Simulation summary

Ge$_2$K$_2$O$_7$Pb$_2$ (space group P-3), Ba$_\text{K}$ defect, 1 in 6 by r2SCAN => a-axis length 5.789 Å, lattice constant c 7.786 Å, mean dopant–neighbour distance over the 6 closest atoms 2.767 Å, atomic volume change ΔΩ/Ω$_0$ -1.500 %
manganese platinum selenide (MnPt$_2$Se$_6$), As$_\text{Se}$ defect (next to 1 Mn and 2 Pt) in a sheet, 1 in 18 by r2SCAN => a-axis length 3.675 Å, b lattice parameter 18.67 Å, separation of the outermost nuclei along the surface normal 2.842 Å, mean dopant–neighbour distance over the 3 closest atoms 2.507 Å, change in the in-plane area per atom -1.169 %